Within vdW-DF3-opt2, the (10-10) surface of hexagonal intermetallic YAgAl (P-62m, no. 189) (12.4 Å film) (remark: doubtful: it includes the strain energy of another functional's geometry) is found to have an E_surf of 1.44 J/m2. The (010) surface of Y2Ni2Ga (Immm) (13.2 Å film) was studied in LDA (remark: doubtful: it includes the strain energy of another functional's geometry), where its E_surf equals 1.60 J/m2. Within PET-OMat-S (machine-learned potential), the (100) surface of tetragonal In3NSb2 (I-4m2, no. 119) (6.3 Å film) is found to have an E_surf of 0.34 J/m2. The (010) surface of orthorhombic intermetallic Mg2Ir3Zn3 (Amm2, no. 38) (11.8 Å film) was studied in HSE06 (remark: doubtful: it includes the strain energy of another functional's geometry), where its E_surf equals 1.53 J/m2. The (100) surface of tetragonal palladium copper arsenide Pd7CuAs2 (I4/mmm, no. 139) (7.9 Å film) was studied in optB88-vdW (remark: doubtful: it includes the strain energy of another functional's geometry), where its E_surf equals 1.33 J/m2. Within PBEsol, the (110) surface of tetragonal Sc5Se4S (I4/m, no. 87) (12.0 Å film) is found to have an E_surf of 0.76 J/m2. The (010) surface of monoclinic Ga2Si2O7 (P21/c, no. 14) (14.1 Å film) was studied in LDA (remark: doubtful: it includes the strain energy of another functional's geometry), where its E_surf equals 1.28 J/m2. Within r²SCAN+SOC, the (001) surface of tetragonal intermetallic MoIr2 (I41/amd, no. 141) (17.3 Å film) (remark: doubtful: it includes the strain energy of another functional's geometry) is found to have an E_surf of 3.45 J/m2.